{"formula": "Ca1 Mg2 Zn9", "sg": "#166", "xc": "r²SCAN", "plasma frequency [eV]": 5.13, "rms Fermi velocity [×10⁵ m/s]": 7.78, "resistivity times mean free path [×10⁻¹⁶ Ω m²]": 15.8, "lowest plasma frequency [eV]": 5.05, "highest plasma frequency [eV]": 5.29, "resistivity times mean free path along best axis [×10⁻¹⁶ Ω m²]": 15.7}
{"formula": "Al14 Co3 Y2", "sg": "#194", "xc": "r²SCAN", "plasma frequency [eV]": 2.35, "rms Fermi velocity [×10⁵ m/s]": 3.11, "resistivity times mean free path [×10⁻¹⁶ Ω m²]": 33.3, "lowest plasma frequency [eV]": 1.74, "highest plasma frequency [eV]": 3.24, "resistivity times mean free path along best axis [×10⁻¹⁶ Ω m²]": 21.0}